Calculations on a C atom (bonded to 3 H and N; one of 4 alike) of intact adsorbed SiH2(NMe2)2 on clean (0001) face of Al$_2$O$_3$ in the alpha phase (surface concentration Γ = 0.73 nm⁻²) with r²SCAN ΔSCF on r²SCAN+rVV10 geometries (remark: its lab check passed, but had no case like this; partly dissociated, with a bond stretched by over 18%; a bond of the surface opens) yield a C 1s binding energy (referenced to the vacuum level of the adsorbate-free surface, calibrated to one measured line) of 290.73 eV. Calculations on a C atom (in C8H18N2Ni; bonded to 3 H and C; C-C 1.50 Å) of the adsorbed product of the step Si-H* + Ni(iPr-amd)2 → Si-Ni(iPr-amd)* + HiPr-amd (iPr-amd = N,N'-diisopropylacetamidinato) on dimerized Si(100) (2×1) with a monolayer of H, one on each dimer atom (surface concentration Γ = 0.85 nm⁻²) with HSE06 ΔSCF on r²SCAN+rVV10 geometries (remark: its lab check passed, but had no case like this; the product may have lower forms) yield a C 1s binding energy (referenced to the vacuum level of the adsorbate-free surface, calibrated to one measured line) of 290.53 eV. Calculations on a surface C atom (bonded to 3 C, and to O of the adsorbate; level with the adsorbate-free surface's top heavy atom) beside reacted atomic O (turned into OH (with H from the slab, on C)) on hydrogen-terminated diamond(111) with one H per top C atom (surface concentration Γ = 1.14 nm⁻²) with HSE06 ΔSCF on r²SCAN+rVV10 geometries (remark: other products may be lower) yield a C 1s binding energy (referenced to the vacuum level of the adsorbate-free surface, calibrated to one measured line) of 289.84 eV and a C 1s BE shift from the substrate signal of 1.61 eV. Calculations on a C atom (in C8H17N2Ni; bonded to H, N and 2 C; C-N 1.47 Å, C-C 1.52 to 1.53 Å) of the adsorbed product of the step O-H* + Ni(iPr-amd)2 → O-Ni(iPr-amd)* + HiPr-amd (iPr-amd = N,N'-diisopropylacetamidinato) on silanol-terminated SiO$_2$ (α-cristobalite, (101) face) with 4.9 single ≡Si–OH sites per nm² (surface concentration Γ = 0.61 nm⁻²) with HSE06 ΔSCF on r²SCAN+rVV10 geometries (remark: its lab check passed, but had no case like this; the product may have lower forms) yield a C 1s binding energy (referenced to the vacuum level of the adsorbate-free surface, calibrated to one measured line) of 291.39 eV. With RPBE ΔSCF on r²SCAN+rVV10 geometries, we obtain for a C atom (in CO; bonded to O, and to 2 Pt of the surface) of the adsorbed product of the step CoCp(CO)2 → Co(C5H5)(CO)* + CO* on clean (111) surface of platinum (surface concentration Γ = 0.94 nm⁻²) (remark: its lab check passed, but had no case like this; not fully relaxed in its magnetic state; the product may have lower forms) a C 1s core-level binding energy relative to E$_F$ (calibrated against one experimental peak) of 285.96 eV. With r²SCAN ΔSCF on r²SCAN+rVV10 geometries, we obtain for a C atom (in C2H6AlO; bonded to 3 H and C) of the adsorbed product of the step O-AlEt2* + H2O → O-AlEt(OH)* + C2H6 (earlier: AlEt3 monomer binds at O-H and loses Et as C2H6) on hydroxylated (0001) slab of hexagonal La$_2$O$_3$ (OH coverage: 10.0 nm⁻²) (surface concentration Γ = 0.83 nm⁻²) (remark: its lab check passed, but had no case like this; one of several forms of this termination; the surface is metastable, as it has a lower form; the product may have lower forms; a little less sure, as it converged slowly) a C 1s binding energy (referenced to the vacuum level of the adsorbate-free surface, calibrated to one measured line) of 289.05 eV. With PBEsol ΔSCF on r²SCAN+rVV10 geometries, we obtain for a C atom (in C8H23N2Si; bonded to 2 H, N and C; C-N 1.50 Å, C-C 1.51 Å; one of 2 alike) of reacted SiH2(NEt2)2 (turned into C8H23N2Si (with H from the slab, on Ru)) on Ru(0001) fully covered with fcc-site H (surface concentration Γ = 0.63 nm⁻²) (remark: its lab check passed, but had no case like this; other products may be lower) a C 1s core-level binding energy relative to E$_F$ (calibrated against one experimental peak) of 286.55 eV. With r²SCAN ΔSCF on r²SCAN+rVV10 geometries, we obtain for a C atom (in C3H9Si; bonded to 3 H and Si; one of 2 alike) of reacted SiMe3(OMe) (split into C3H9Si (on Si and Ti) and CH3O (on Ti)) on bare C54-TiSi2(001) (coverage 0.64 per nm²) (remark: its lab check passed, but had no case like this; the thin slab distorts; the surface is metastable, as it has a lower form; other products may be lower) a C 1s core-level binding energy relative to E$_F$ (calibrated against one experimental peak) of 284.22 eV. With RPBE ΔSCF on r²SCAN+rVV10 geometries, we obtain for a C atom (bonded to H and 2 C, and to Ir of the surface) of intact adsorbed (1,3-cyclohexadiene)(methylcyclopentadienyl)iridium on Ir(111), with a quarter layer of O in fcc hollows (2×2) (coverage 0.98 per nm²) (remark: its lab check passed, but had no case like this; partly dissociated, with a bond stretched by over 18%; a bond of the surface opens) a C 1s core-level binding energy relative to E$_F$ (calibrated against one experimental peak) of 283.35 eV. Calculations on a C atom (bonded to 2 H and 2 C; one of 2 alike) of intact adsorbed BuSH on hydroxylated (-111) face of monoclinic-phase ZrO$_2$ bearing 4.5 bridging OH groups per square nanometer (surface concentration Γ = 0.75 nm⁻²) with r²SCAN ΔSCF on r²SCAN+rVV10 geometries (remark: its lab check passed, but had no case like this; at best metastable, as a reacted form is lower; a bond of the surface opens) yield a C 1s binding energy (referenced to the vacuum level of the adsorbate-free surface, calibrated to one measured line) of 289.64 eV. Calculations on a C atom (bonded to H, 2 C and Zr; one of 5 alike) of intact adsorbed ZrCp(NMe2)3 on clean (111) surface of copper (surface concentration Γ = 0.67 nm⁻²) with r²SCAN ΔSCF on r²SCAN+rVV10 geometries (remark: its lab check passed, but had no case like this; a charge-transfer final state, so the main line may lie higher) yield a C 1s core-level binding energy relative to E$_F$ (calibrated against one experimental peak) of 285.27 eV. With r²SCAN ΔSCF on r²SCAN+rVV10 geometries, we obtain for a C atom (in C2H5; bonded to 3 H and C) of reacted ZnEt2 (split into C2H5Zn (on N) and C2H5 (on Si)) on bare β-Si3N4(10-10) (coverage 0.76 per nm²) (remark: its lab check passed, but had no case like this; other products may be lower) a C 1s binding energy (referenced to the vacuum level of the adsorbate-free surface, calibrated to one measured line) of 290.43 eV. With PBEsol ΔSCF on r²SCAN+rVV10 geometries, we obtain for a C atom (in C10H8Mg; bonded to 2 C and Mg, and to 3 Ta of the surface; one of 2 alike) of reacted MgCp2 (split into C10H8Mg (on Ta) and 2 × H (on Ta)) on bare Ta(110) (coverage 0.81 per nm²) (remark: its lab check passed, but had no case like this; other products may be lower) a C 1s core-level binding energy relative to E$_F$ (calibrated against one experimental peak) of 283.91 eV. Calculations on a C atom (bonded to H and 2 C; one of 3 alike) of intact adsorbed pyridine on Si0.5Ge0.5(100)-(2×1), with one Cl on each dimer atom (coverage 0.82 per nm²) with r²SCAN ΔSCF on r²SCAN+rVV10 geometries (remark: one random arrangement of the alloy; a bond of the surface opens; less sure, as electrons probably drifted into a level that the hole pulls down) yield a C 1s binding energy (referenced to the vacuum level of the adsorbate-free surface, calibrated to one measured line) of 291.33 eV. With r²SCAN ΔSCF on r²SCAN+rVV10 geometries, we obtain for a C atom (bonded to 3 H and Si; one of 3 alike) of intact adsorbed SiMe3Cl on bare InP(110) (coverage 0.68 per nm²) (remark: its lab check passed, but had no case like this) a C 1s binding energy (referenced to the vacuum level of the adsorbate-free surface, calibrated to one measured line) of 289.88 eV. Calculations on a C atom (in C4H10AlO; bonded to 3 H and Al) of reacted AlMe2(OiPr) (split into C4H10AlO (on Cu and O) and CH3 (on O)) on bare Cu2O(111) (coverage 0.81 per nm²) with HSE06 ΔSCF on r²SCAN+rVV10 geometries (remark: its lab check passed, but had no case like this; another termination may be more stable; the surface is metastable, as it has a lower form; includes a rearrangement of the slab; other products may be lower) yield a C 1s binding energy (referenced to the vacuum level of the adsorbate-free surface, calibrated to one measured line) of 288.62 eV. With r²SCAN ΔSCF on r²SCAN+rVV10 geometries, we obtain for a C atom (bonded to H, 2 C and Co; one of 3 alike) of intact adsorbed CoCp2 on clean (110) surface of molybdenum (surface concentration Γ = 0.89 nm⁻²) (remark: its lab check passed, but had no case like this; partly dissociated, with a bond stretched by over 18%) a C 1s core-level binding energy relative to E$_F$ (calibrated against one experimental peak) of 284.04 eV. With r²SCAN ΔSCF on r²SCAN+rVV10 geometries, we obtain for a C atom (bonded to 3 H and C; one of 6 alike) of intact adsorbed W(NtBu)2(NMe2)2 on clean (010) face of orthorhombic NiSi (Pnma, shortest axis b) (surface concentration Γ = 0.44 nm⁻²) (remark: its lab check passed, but had no case like this; the thin slab distorts; the surface is metastable, as it has a lower form; partly dissociated, with a bond stretched by over 18%; a charge-transfer final state, so the main line may lie higher) a C 1s core-level binding energy relative to E$_F$ (calibrated against one experimental peak) of 285.13 eV. With HSE06 ΔSCF on r²SCAN+rVV10 geometries, we obtain for a C atom (bonded to 2 H, C and Ga; C-C 1.53 Å, C-Ga 2.06 Å) of intact adsorbed GaEt3 on clean GaAs(110) (surface concentration Γ = 0.74 nm⁻²) (remark: its lab check passed, but had no case like this; at best metastable, as a reacted form is lower) a C 1s binding energy (referenced to the vacuum level of the adsorbate-free surface, calibrated to one measured line) of 288.37 eV. Calculations on a C atom (bonded to 3 H and C; one of 3 alike) of intact adsorbed AlEt3 on (3NH$_2$ + NH$_3$)/AlN(0001) with one adsorbate on each top-layer Al (surface concentration Γ = 1.00 nm⁻²) with r²SCAN ΔSCF on r²SCAN+rVV10 geometries (remark: its lab check passed, but had no case like this; the slab has an unscreened polarization field; the slab's own field lowers the top's lines by roughly 0.55 eV against the substrate's) yield a C 1s binding energy (referenced to the vacuum level of the adsorbate-free surface, calibrated to one measured line) of 288.21 eV. Calculations on a C atom (in C5HF6O2, which has no bond to the surface; bonded to 3 F and C; one of 2 alike) of reacted hexafluoroacetylacetone (enol) (split into C5HF6O2 (with no bond to the surface) and H (on O)) on (3OH + H$_2$O)/GaN(0001) with one adsorbate on each top-layer Ga (surface concentration Γ = 0.95 nm⁻²) with HSE06 ΔSCF on r²SCAN+rVV10 geometries (remark: its lab check passed, but had no case like this; the slab has an unscreened polarization field; the surface is metastable, as it has a lower form; the slab's own field lowers the top's lines by roughly 0.2 eV against the substrate's; other products may be lower) yield a C 1s binding energy (referenced to the vacuum level of the adsorbate-free surface, calibrated to one measured line) of 297.32 eV. Calculations on a C atom (bonded to H, O and 2 C) of intact adsorbed iPrOH on fluorinated anatase TiO$_2$(101) bearing F at 5.2 terminal and 5.2 bridging sites per nm² (surface concentration Γ = 0.86 nm⁻²) with PBEsol ΔSCF on r²SCAN+rVV10 geometries (remark: its lab check passed, but had no case like this) yield a C 1s binding energy (referenced to the vacuum level of the adsorbate-free surface, calibrated to one measured line) of 292.76 eV. Calculations on a C atom (bonded to 6 Ta at 2.18 to 2.24 Å; 3.1 Å from the defect's centre; 2.2 Å into the electrode from the electrode's outer plane) at a C vacancy (4.4 Å into the electrode from the electrode's outer plane) in a stack of m-phase HfO$_2$(001) contacted on both sides by TaC(001) with LAK ΔSCF on r²SCAN geometries (remark: atoms' shifts narrowly missed their lab check; one small model of the interface; the stack has a lower, rebuilt form) yield a C 1s BE (vs. E$_F$, calibrated to one measured line) of 283.34 eV and a C 1s core-level shift (CLS) referenced to the mean binding energy within the electrode in the absence of the defect of 0.31 eV. With RPBE ΔSCF on r²SCAN+rVV10 geometries, we obtain for a C atom (in C12H30N4W; bonded to 3 H and N; one of 4 alike) of reacted W(NtBu)2(NMe2)2 (split into C10H24N3W (on N and Ta) and C2H6N (on Ta)) on bare cubic TaN(100), distorted (coverage 0.65 per nm²) (remark: its lab check passed, but had no case like this; the thin slab distorts; the surface is metastable, as it has a lower form; the slab is probably too thin, so it may be 0.4 eV off; other products may be lower) a C 1s core-level binding energy relative to E$_F$ (calibrated against one experimental peak) of 285.81 eV.